When thermal ALD of WSi2 on Si-terminated tetragonal WSi2(112) from W(CH3)6, then SiH4, then H2 (doses: 10 Pa for 2 s then 100 Pa for 10 s then 100 Pa for 10 s, with 5 s purges) is calculated with a mean-field microkinetic model on rev-vdW-DF2 (worse than guessing on published processes) (remark: this model missed its lab check; growth from the precursor alone may be false; the model has no sink for the precursor's carbon, so any that stays limits growth; saturation is unsure, as dense layers rebuild the surface; no growth of WSi2, with solid C favoured; that may be false, as this functional puts deposition too far uphill; not yet steady), the net Si growth per cycle (200 °C) is 0.0078 atoms/nm² and the net W growth per cycle (200 °C) is 0.00 atoms/nm².
When thermal ALD of TiSi2 on Si-terminated C54-TiSi2(111) from Ti(N(CH3)2)2Cl2, then SiH2I2 (doses: 10 Pa for 2 s then 100 Pa for 10 s, with 5 s purges) is calculated with a mean-field microkinetic model on RPBE//rev-vdW-DF2 (worse than guessing on published processes) (remark: this model missed its lab check; growth from the precursor alone may be false; the model has no sink for the precursor's carbon, so any that stays limits growth; some by-products' volatility is assumed; saturation is unsure, as dense layers rebuild the surface; no growth of TiSi2; that may be false, as this functional puts deposition too far uphill; not yet steady), the net Si growth per cycle (300 °C) is 0.0058 atoms/nm², the net Ti growth per cycle (300 °C) is 0.00 atoms/nm², the net Si growth per cycle (400 °C) is 0.011 atoms/nm² and the net Ti growth per cycle (400 °C) is 0.00 atoms/nm².
When the Ta(N(CH₃)₂)5/purge/SiH₃Cl/purge thermal ALD process for TaSi₂ on TaSi₂(101̄2) (Si termination) (doses: 10 Pa for 2 s then 100 Pa for 10 s, with 5 s purges) is calculated with a mean-field microkinetic model on r²SCAN+rVV10//rev-vdW-DF2 (worse than guessing on published processes) (remark: this model missed its lab check; the model has no sink for the precursor's carbon, so any that stays limits growth; saturation is unsure, as dense layers rebuild the surface; no growth of TaSi2, with solid SiC favoured; that may be false, as this functional puts deposition too far uphill; not yet steady), the net Si growth per cycle (400 °C) is 0.00 atoms/nm² and the net Ta growth per cycle (400 °C) is 0.00 atoms/nm².
When thermal ALD of TiSi on Si-terminated TiSi(210) (axes b < c < a) from TiBr4, then SiHCl3, then H2 (doses: 10 Pa for 2 s then 100 Pa for 10 s then 100 Pa for 10 s, with 5 s purges) is calculated with a mean-field microkinetic model on r²SCAN+rVV10//rev-vdW-DF2 (worse than guessing on published processes) (remark: this model missed its lab check; no growth of TiSi, with solid TiCl3 favoured; that may be false, as this functional puts deposition too far uphill), the net Si growth per cycle (100 °C) is 0.00 atoms/nm² and the net Ti growth per cycle (100 °C) is 0.00 atoms/nm².